DFT results

* SnSrSe₂ (R3̄m): BEEF-vdW hole effective mass (harmonic mean over directions) 0.352 mₑ, Hill-averaged shear modulus GH 24.71 GPa, VRH Young's modulus 61.88 GPa, elastic modulus C11 71.31 GPa, elastic modulus C12 21.31 GPa
* ordered Al₀.₅Ga₀.₅Sb₀.₂₅As₀.₇₅ (Pmm2): r²SCAN hole effective mass (harmonic mean over directions) 0.181 mₑ